First-principles data

When SiSe₂ in P3̄m1, no. 164 (ε_[112̄0] = -3%, uniaxial) is calculated with r2SCAN+D3(BJ), the energy difference ΔE with respect to the unstrained lattice is 10.85 meV/atom and the σ (uniaxial, tension positive) is -5.561 GPa.
We ran SevenNet-0 (machine-learned potential) on CaB₄O₇ in Cmcm, no. 63 (under biaxial strain of +1.2% in the (001) plane) and found that its energy difference ΔE with respect to the unstrained lattice is 2.679 meV/atom and its avg. in-plane stress (+ = tension) is 4.080 GPa.
We ran r2SCAN meta-GGA on hexagonal LiO (under biaxial strain of -4.5% in the (101̄0) plane) and found that its energy difference ΔE with respect to the unstrained lattice is 25.22 meV/atom and its avg. in-plane stress (+ = tension) is -11.12 GPa.
We ran DFT (PBEsol) on K₄WO₅ in I4, no. 79 (under biaxial strain of +1% in the (110) plane) and found that its energy difference ΔE with respect to the unstrained lattice is 0.255 meV/atom and its avg. in-plane stress (+ = tension) is 0.339 GPa.
We ran PET-OMAD-S (machine-learned potential) on NbPdSi in Pnma, no. 62 (under biaxial strain of +1% in the (001) plane) and found that its energy difference ΔE with respect to the unstrained lattice is 2.811 meV/atom and its avg. in-plane stress (+ = tension) is 2.995 GPa.
We ran r2SCAN+D3(BJ) on NaTaI₆ in C2/m, no. 12 (+2% biaxial strain parallel to (010), zero out-of-plane strain) and found that its energy difference ΔE with respect to the unstrained lattice is 2.966 meV/atom and its avg. in-plane stress (+ = tension) is 0.577 GPa.
We ran SevenNet-l3i5 (machine-learned potential) on Mn₄N in Pm3̄m, no. 221 (under biaxial strain of +3% in the (110) plane) and found that its energy difference ΔE with respect to the unstrained lattice is 19.04 meV/atom and its avg. in-plane stress (+ = tension) is 9.803 GPa.
When LaSO in Cmce, no. 64 (-3.6% biaxial strain parallel to (010), zero out-of-plane strain) is calculated with r2SCAN meta-GGA, the energy difference ΔE with respect to the unstrained lattice is 37.65 meV/atom and the avg. in-plane stress (+ = tension) is -9.112 GPa.
We ran WC on HfGeO₄ in Cmmm, no. 65 (under biaxial strain of -3.6% in the (100) plane) and found that its energy difference ΔE with respect to the unstrained lattice is 50.78 meV/atom and its avg. in-plane stress (+ = tension) is -21.97 GPa.
When YGe₃ in Cmcm, no. 63 (+2% biaxial strain parallel to (100), zero out-of-plane strain) is calculated with SevenNet-l3i5 (machine-learned potential), the energy difference ΔE with respect to the unstrained lattice is 8.651 meV/atom and the avg. in-plane stress (+ = tension) is 3.147 GPa.
When Y₄Pt₃Ga in Pmm2, no. 25 (under biaxial strain of +2% in the (001) plane) is calculated with PET-OMAD-S (machine-learned potential), the energy difference ΔE with respect to the unstrained lattice is 5.674 meV/atom and the avg. in-plane stress (+ = tension) is 2.035 GPa.
When MoPd₈ in I4/mmm, no. 139 (under biaxial strain of +0.75% in the (001) plane) is calculated with HSE06 hybrid DFT, the energy difference ΔE with respect to the unstrained lattice is 1.109 meV/atom and the avg. in-plane stress (+ = tension) is 1.444 GPa.